First-principles data

Crystal  Case  Functional  Remark  Result
beta-SiC  yttrium on the silicon site, defect charge +1, spin moment 2 μ_B, phonon-electron scattering not included  r2SCAN + T-matrix and Boltzmann transport  this method missed its lab check on dopants that give free carriers; the defect's scattering is probably a little low; leaves out scattering by the defect's spin or reorientation; may not be converged in the phonon mesh  threshold defect concentration (lowering the lattice thermal conductivity at 300 K by 10%) 1.7e+18 cm⁻³; threshold defect concentration (lowering the lattice thermal conductivity at 300 K by 50%) 3.8e+19 cm⁻³
c-BN  interstitial magnesium, neutral charge state  HSE06 (partly with r2SCAN force constants) + T-matrix and Boltzmann transport  the same calculation in r2SCAN missed its lab check; from a small supercell, whose images affect the defect strongly  threshold defect concentration (lowering the lattice thermal conductivity at 300 K by 10%) 2.2e+18 cm⁻³; threshold defect concentration (lowering the lattice thermal conductivity at 300 K by 50%) 3e+19 cm⁻³
B1 MgO  titanium on the magnesium site, q = +1, S = 1/2, no scattering by free electrons or holes  r2SCAN + T-matrix and Boltzmann transport  this method missed its lab check on dopants that give free carriers; the defect's scattering is probably a little low; leaves out scattering by the defect's spin or reorientation  threshold defect concentration (lowering the lattice thermal conductivity at 300 K by 10%) 9.2e+19 cm⁻³